First-principles data

LAK on r2SCAN geometries gives an O atom (bonded to 2 In and 1 Ga; 2.92 Å from the defect) at interstitial H (charge +1; as a hydroxyl; nearest metals In at 2.6 Å, In at 2.7 Å, In at 2.7 Å, Ga at 2.8 Å and In at 3.0 Å) in amorphous 3:2:1 indium-gallium-zinc oxide (remark: such values missed their lab check; a learned potential made the glass) an oxygen-17 quadrupolar coupling C_Q of 4.95 MHz.
DD-PBE0 on HSE06 geometries gives the complex formed by a phosphorus vacancy defect and a hydrogen interstitial defect (v(P)–H(i)) in GaP (gallium phosphide) (charge +1, spin 1/2, about Cs symmetry, nucleus: P with 4 Ga at 2.35 to 2.38 Å, 2.37 Å from the atom with the most spin, mean of 2 alike) (remark: this charge is never the stable one; the isotropic part lacks core polarization) a ³¹P Fermi contact hyperfine constant of 40.9 MHz and a b(³¹P) (A∥ = a + 2b) of 7.42 MHz.